First-principles data

* Ba2LaInTe5 (Cmc21, orthorhombic): r2SCAN+rVV10 elastic constant (C11) 67.3 GPa, elastic constant (C12) 18.8 GPa, elastic constant (C13) 27.3 GPa, elastic constant (C22) 43.2 GPa, elastic constant (C23) 21.5 GPa, elastic constant (C33) 44.6 GPa
* Ba2HfTe4 (P21/m, monoclinic): r2SCAN+rVV10 elastic constant (C11) 41.7 GPa, elastic constant (C12) 12.9 GPa, elastic constant (C13) 23.0 GPa, elastic constant (C22) 37.7 GPa, elastic constant (C23) 14.0 GPa, elastic constant (C33) 52.8 GPa
* CuPtS4 (C2/c): r2SCAN+rVV10 elastic constant (C46) -1.9 GPa
* MgTi2Mo (P4/mmm, tetragonal): DFT-r2SCAN elastic constant (C11) 210 GPa, elastic constant (C12) 81.1 GPa, elastic constant (C13) 65.3 GPa, elastic constant (C33) 103 GPa, elastic constant (C44) 26.8 GPa, elastic constant (C66) 42.6 GPa
* GdCr4Al8 (I4/mmm, tetragonal): DFT-r2SCAN elastic constant (C11) 232 GPa, elastic constant (C12) 28.4 GPa, elastic constant (C13) 40.7 GPa, elastic constant (C33) 187 GPa, elastic constant (C44) 88.4 GPa, elastic constant (C66) 74.3 GPa
* Sc4SbN3 (P63/mmc): DFT-r2SCAN elastic constant (C11) 285 GPa, elastic constant (C12) 98.7 GPa, elastic constant (C13) 79.9 GPa, elastic constant (C33) 289 GPa, elastic constant (C44) 94.9 GPa
* MnFe3 (I4/mmm): DFT-r2SCAN elastic constant (C11) 289 GPa, elastic constant (C12) 37.5 GPa, elastic constant (C13) 120 GPa, elastic constant (C33) 174 GPa, elastic constant (C44) 126 GPa, elastic constant (C66) 24.0 GPa
* CsSb2F11 (P21/c, monoclinic): DFT-r2SCAN elastic constant (C46) -0.7 GPa
* Ba6P3N (R-3): r2SCAN+rVV10 elastic constant (C15) 3.9 GPa
* BaScSe2F (P4/mmm, tetragonal): DFT-r2SCAN elastic constant (C11) 129 GPa, elastic constant (C12) 37.5 GPa, elastic constant (C13) 28.5 GPa, elastic constant (C33) 150 GPa, elastic constant (C44) 36.0 GPa, elastic constant (C66) 36.9 GPa
* β-cadmium oxalate: DFT-r2SCAN elastic constant (C46) -11.8 GPa
* Ga3O3(PO4) (R3m): DFT-r2SCAN elastic constant (C11) 251 GPa, elastic constant (C12) 114 GPa, elastic constant (C13) 136 GPa, elastic constant (C33) 304 GPa, elastic constant (C44) 66.1 GPa, elastic constant (C14) -10.3 GPa
* LiRh (P-6m2, hexagonal): DFT-r2SCAN elastic constant (C11) 291 GPa, elastic constant (C12) 129 GPa, elastic constant (C13) 27.3 GPa, elastic constant (C33) 181 GPa, elastic constant (C44) 20.7 GPa
* La6Zn5Ge (Cmmm, orthorhombic): DFT-r2SCAN elastic constant (C11) 90.2 GPa, elastic constant (C12) 26.2 GPa, elastic constant (C13) 41.8 GPa, elastic constant (C22) 85.9 GPa, elastic constant (C23) 38.7 GPa, elastic constant (C33) 74.6 GPa
* CaFe3O5 (Cmcm, orthorhombic): r2SCAN+U elastic constant (C11) 315 GPa, elastic constant (C12) 104 GPa, elastic constant (C13) 117 GPa, elastic constant (C22) 253 GPa, elastic constant (C23) 122 GPa, elastic constant (C33) 281 GPa
* C4H8N2OS (P21/c, monoclinic): r2SCAN+rVV10 elastic constant (C11) 13.4 GPa, elastic constant (C12) 13.9 GPa, elastic constant (C13) 11.1 GPa, elastic constant (C22) 19.3 GPa, elastic constant (C23) 7.6 GPa, elastic constant (C33) 29.6 GPa